Q: What does transition-state theory on rev-vdW-DF2//r2SCAN+rVV10 give for the reaction O-[C3H9Si]* + HfCp2Me2 → O-Hf(C5H5)2Me* + [C3H9Si]Me (HfCp2Me2 = bis(cyclopentadienyl)dimethylhafnium) at a full inhibitor layer of (dimethylamino)trimethylsilane (bound by SiMe3(NMe2) + H* → SiC3H9* + C2H7N; 2.5 per nm²), less one molecule per cell, on amorphous HfO2 with 6.7 OH per nm² (1.19 nm² cell, gas at 10 Pa) (remark: not checked against measurements; a higher saddle may lie on the way; an unconfirmed saddle; one patch of a glass that a learned potential made; with estimated vibrations)?
A: The log10 of net reaction events per site per second at 150 °C, disregarding competing reactions is -32.6, the log10 of net reaction events per site per second at 250 °C, disregarding competing reactions is -26.9 and the log10 of net reaction events per site per second at 350 °C, disregarding competing reactions is -23.0.

Task: estimate the transition-state theory on optB88-vdW//r2SCAN+rVV10 result for the reaction HfCp(NMe2)3 → Hf(C5H5)(NMe2)2* + NMe2* (HfCp(NMe2)3 = (cyclopentadienyl)tris(dimethylamido)hafnium) at a full inhibitor layer of pyrrole (bound by pyrrole → C4H4N* + ½ H2; 4.0 per nm²) on bare (111) face of copper (1.48 nm² slab cell, gas phase at 10 Pa) (remark: not checked against measurements; a product has no bond to the surface, and might desorb; an unconfirmed saddle; the inhibitors move aside, over an unknown barrier; the product can fall back, so it assumes a further step that takes 1 s; with estimated vibrations).
Answer: log10 of net reaction events per site per second at 150 °C, disregarding competing reactions -8.8, log10 of net reaction events per site per second at 250 °C, disregarding competing reactions -8.3 and log10 of net reaction events per site per second at 350 °C, disregarding competing reactions -9.1

Task: estimate the transition-state theory on optB88-vdW//r2SCAN+rVV10 result for the reaction Ru(tmm)(CO)3 → Ru(tmm)(CO)2* + CO (Ru(tmm)(CO)3 = tricarbonyl(trimethylenemethane)ruthenium) at a full inhibitor layer of butylamine (bound by BuNH2 → C4H11N*; 1.7 per nm²) on amorphous Si3N4 with 4.3 NH2 and 4.3 NH per nm² (1.16 nm² cell, gas at 10 Pa) (remark: not checked against measurements; an unconfirmed saddle; its edge-sharing tetrahedra may be unusually reactive; one patch of a glass that a learned potential made; the reference layer relaxed to a lower form; the slab has a lower form; with estimated vibrations).
Answer: log10 of net reaction events per site per second at 150 °C, disregarding competing reactions -11.0, log10 of net reaction events per site per second at 250 °C, disregarding competing reactions -8.9 and log10 of net reaction events per site per second at 350 °C, disregarding competing reactions -7.5

Task: estimate the transition-state theory on ωB97M-V//r2SCAN+rVV10 result for the reaction O-H* + Ru(EtCp)2 → O-Ru(EtCp)* + EtCpH (Ru(EtCp)2 = bis(ethylcyclopentadienyl)ruthenium) at a full inhibitor layer of butylphosphonic acid (bound by BuPO3H2 + OH* → PC4H10O3* + H2O; 5.4 per nm²), less one molecule per cell, on amorphous Al₂O₃ surface with an OH density of 7.2 nm⁻² (1.11 nm² slab cell, gas phase at 10 Pa) (remark: not checked against measurements; a structure isn't fully relaxed; from a constrained structure, not a true saddle; one patch of a glass that a learned potential made; the final products' energy is unknown; the reference layer relaxed to a lower form; the slab has a lower form; with estimated vibrations).
Answer: log10 of net reaction events per site per second at 150 °C, disregarding competing reactions -62.5, log10 of net reaction events per site per second at 250 °C, disregarding competing reactions -51.0 and log10 of net reaction events per site per second at 350 °C, disregarding competing reactions -43.2

Q: What does transition-state theory on optB88-vdW//r2SCAN+rVV10 give for the reaction [C6H5O3P]H* + MoCl5 → [C6H5O3P]MoCl4* + HCl at a full inhibitor layer of phenylphosphonic acid (bound by PhPO3H2 + OH* → PC6H6O3* + H2O; 3.4 per nm²) on amorphous SiO2 with 4.1 OH per nm² (1.45 nm² cell, gas at 10 Pa) (remark: not checked against measurements; a chelated product may be lower; from a constrained structure, not a true saddle; one patch of a glass that a learned potential made; the products lie above the transition state; the slab has a lower form; with estimated vibrations)?
A: The log10 of net reaction events per site per second at 250 °C, disregarding competing reactions is -3.1, the log10 of net reaction events per site per second at 400 °C, disregarding competing reactions is -2.1 and the log10 of net reaction events per site per second at 550 °C, disregarding competing reactions is -1.4.

Q: What does transition-state theory on rev-vdW-DF2//r2SCAN+rVV10 give for the reaction Mo(NtBu)2(NMe2)2 → C12H29MoN4* + H* (by C-H scission; Mo(NtBu)2(NMe2)2 = bis(tert-butylimido)bis(dimethylamido)molybdenum) on bare (0001) face of ruthenium (1.57 nm² slab cell, gas phase at 10 Pa) (remark: this method missed its lab check on sticking probabilities; with estimated vibrations)?
A: The log10 of net reaction events per site per second at 150 °C, disregarding competing reactions is 4.2, the log10 of net reaction events per site per second at 250 °C, disregarding competing reactions is 4.1, the log10 of net reaction events per site per second at 350 °C, disregarding competing reactions is 4.1 and the log10 of net reaction events per site per second at 450 °C, disregarding competing reactions is 4.0.

Task: estimate the transition-state theory on optB88-vdW//r2SCAN+rVV10 result for the reaction HfCp(OMe)3 → HfC8H12O3* + H* + H* (in which further bonds part too; HfCp(OMe)3 = (cyclopentadienyl)trimethoxohafnium) on bare W(110) (1.13 nm² cell, gas at 10 Pa) (remark: r2SCAN+rVV10 missed its lab check on sticking probabilities; other bonds change too; with estimated vibrations).
Answer: log10 of net reaction events per site per second at 150 °C, disregarding competing reactions 3.8, log10 of net reaction events per site per second at 250 °C, disregarding competing reactions 4.1, log10 of net reaction events per site per second at 350 °C, disregarding competing reactions 4.1 and log10 of net reaction events per site per second at 450 °C, disregarding competing reactions 4.0

Q: What does transition-state theory on rev-vdW-DF2//r2SCAN+rVV10 give for the reaction O-H* + HfCp2Cl2 → O-Hf(C5H5)2Cl* + HCl (HfCp2Cl2 = dichlorobis(cyclopentadienyl)hafnium) on H/O/TiN(111) with a full O layer on the next-layer N sites and an H:O ratio of 1:3, H sitting on O (0.93 nm² slab cell, gas phase at 10 Pa) (remark: this method missed its lab check on sticking probabilities; a lower path may exist)?
A: The log10 of net reaction events per site per second at 150 °C, disregarding competing reactions is -9.5, the log10 of net reaction events per site per second at 250 °C, disregarding competing reactions is -8.2, the log10 of net reaction events per site per second at 350 °C, disregarding competing reactions is -7.3 and the log10 of net reaction events per site per second at 450 °C, disregarding competing reactions is -6.7.

Q: What does transition-state theory on optB88-vdW//r2SCAN+rVV10 give for the reaction [C4H9O3P]H* + Ru(EtCp)2 → [C4H9O3P]Ru(EtCp)* + EtCpH (Ru(EtCp)2 = bis(ethylcyclopentadienyl)ruthenium) at a full inhibitor layer of butylphosphonic acid (bound by BuPO3H2 + OH* → PC4H10O3* + H2O; 4.7 per nm²) on amorphous Ta₂O₅ surface with an OH density of 4.7 nm⁻² (1.27 nm² slab cell, gas phase at 10 Pa) (remark: not checked against measurements; from a constrained structure, not a true saddle; one patch of a glass that a learned potential made; the final products' energy is unknown; the slab has a lower form; with estimated vibrations)?
A: The log10 of net reaction events per site per second at 150 °C, disregarding competing reactions is -62.4, the log10 of net reaction events per site per second at 250 °C, disregarding competing reactions is -50.9 and the log10 of net reaction events per site per second at 350 °C, disregarding competing reactions is -43.1.

Task: estimate the transition-state theory on optB88-vdW//r2SCAN+rVV10 result for the reaction Ru(tmm)(CO)3 → C7H5O3Ru* + H* (by C-H scission, and then H2O leaves to the gas, taking the surface's OH with it; Ru(tmm)(CO)3 = tricarbonyl(trimethylenemethane)ruthenium) on wurtzite CoO(0001) with 5.7 bridging OH per nm² (a model of cobalt's native oxide) (1.40 nm² cell, gas at 10 Pa) (remark: r2SCAN+rVV10 missed its lab check on sticking probabilities; a lower path may exist; an upper limit; this method nearly closes the oxide's gap; with estimated vibrations).
Answer: log10 of net reaction events per site per second at 150 °C, disregarding competing reactions -6.8, log10 of net reaction events per site per second at 250 °C, disregarding competing reactions -4.9, log10 of net reaction events per site per second at 350 °C, disregarding competing reactions -3.7 and log10 of net reaction events per site per second at 450 °C, disregarding competing reactions -2.8

Task: estimate the transition-state theory on HSE06-D3(BJ)//r2SCAN+rVV10 result for the reaction O-H* + RuCpEt(CO)2 → O-RuEt(CO)2* + CpH (RuCpEt(CO)2 = dicarbonyl(cyclopentadienyl)(ethyl)ruthenium) on monoclinic ZrO₂(1̄11), hydroxylated (4.5 bridging OH per nm²) (1.33 nm² slab cell, gas phase at 10 Pa) (remark: r2SCAN+rVV10 missed its lab check on sticking probabilities).
Answer: log10 of net reaction events per site per second at 150 °C, disregarding competing reactions -8.9, log10 of net reaction events per site per second at 250 °C, disregarding competing reactions -6.6, log10 of net reaction events per site per second at 350 °C, disregarding competing reactions -5.0 and log10 of net reaction events per site per second at 450 °C, disregarding competing reactions -3.8

Q: What does transition-state theory on HSE06-D3(BJ)//r2SCAN+rVV10 give for the reaction Hf(MeCp)2Me2 → Hf(MeCp)2Me* + Me* (Hf(MeCp)2Me2 = dimethylbis(methylcyclopentadienyl)hafnium) on amorphous TiO2 with 4.1 OH per nm² (1.46 nm² cell, gas at 10 Pa) (remark: r2SCAN+rVV10 missed its lab check on sticking probabilities; a lower path may exist; one patch of a glass that a learned potential made; the path runs on past a lower product; the product can fall back, so it assumes a further step that takes 1 s; the saddle may be that of another motion; with estimated vibrations)?
A: The log10 of net reaction events per site per second at 150 °C, disregarding competing reactions is -2.2, the log10 of net reaction events per site per second at 250 °C, disregarding competing reactions is -2.7, the log10 of net reaction events per site per second at 350 °C, disregarding competing reactions is -4.7 and the log10 of net reaction events per site per second at 450 °C, disregarding competing reactions is -6.2.